Computed values

HfPdNi in Pnma, at 10 GPa by r²SCAN => density of states within about 0.4 eV of the Fermi energy 0.627 states/eV per atom
MnFe₂Co₄Ni₅ in Pmmm, at 8 GPa by AM05 => density of states within about 0.4 eV of the Fermi energy 1.079 states/eV per atom, spin polarization near the Fermi level -9.80 %, maximum spin magnetic moment on a single atom 2.633 μ_B
Sc3AlB2N6 in Amm2, on the lattice of Ga3AlB2N6 by rev-vdW-DF2 (remark: doubtful) => density of states within about 0.4 eV of the Fermi energy 0.214 states/eV per atom
W4SeTe7 in Pm, +3.38% shear strain between [001] and [010] by PBE+D3(BJ) => density of states within about 0.4 eV of the Fermi energy 0.286 states/eV per atom, strain energy Es 3.093 meV/atom, shear stress component 1.180 GPa
Cu3Se2Te in P3m1 by DFT-LDA => density of states within about 0.4 eV of the Fermi energy 0.348 states/eV per atom
Ti₆CN₅ in P2/m by GGA-PBEsol => density of states within about 0.4 eV of the Fermi energy 0.376 states/eV per atom
CoNi₃Si₈ in Pmmm, +1.5% biaxial strain in the (001) plane by revTPSS => density of states within about 0.4 eV of the Fermi energy 0.206 states/eV per atom
NbSnS4 in P2/m by rVV10 => density of states within about 0.4 eV of the Fermi energy 0.356 states/eV per atom
ordered PtS₀.₅Se₁.₅ in P2/m by optB88-vdW (remark: doubtful: the average over energy may be far from the value at the Fermi level itself, and can even change the other way) => density of states within about 0.4 eV of the Fermi energy 0.224 states/eV per atom
TiNb₃C₂N₂ in P3m1, +1% biaxial strain in the (0001) plane, other dimensions held by GGA-PBE => density of states within about 0.4 eV of the Fermi energy 0.540 states/eV per atom, strain energy Es 4.337 meV/atom, average in-plane stress (tensile positive) 6.327 GPa
LaYCo₄Au₄As₄ in Pm, -1% uniaxial strain along [100] by GGA-PBEsol => density of states within about 0.4 eV of the Fermi energy 0.767 states/eV per atom, spin polarization near the Fermi level -13.52 %, maximum spin magnetic moment on a single atom 0.439 μ_B, strain energy Es 0.554 meV/atom, uniaxial stress σ (positive in tension) -1.073 GPa
PbHfCl₆ in Pmma by r²SCAN (remark: doubtful) => density of states within about 0.4 eV of the Fermi energy 0.292 states/eV per atom
InB₂P₃ in P6̄m2 by r2SCAN+D3(BJ) => density of states within about 0.4 eV of the Fermi energy 0.272 states/eV per atom
cubic Ti₂C, +1.6% biaxial strain in the (110) plane, other dimensions held by GGA-PBEsol => density of states within about 0.4 eV of the Fermi energy 0.525 states/eV per atom, strain energy Es 7.168 meV/atom, average in-plane stress (tensile positive) 5.485 GPa
In₃Ag₅O₄ in C2/m by GGA-PBE (remark: doubtful: the average over energy may be far from the value at the Fermi level itself, and can even change the other way) => density of states within about 0.4 eV of the Fermi energy 0.197 states/eV per atom
Al6PAs3Sb2 in P3m1 by GGA-PBEsol => density of states within about 0.4 eV of the Fermi energy 0.325 states/eV per atom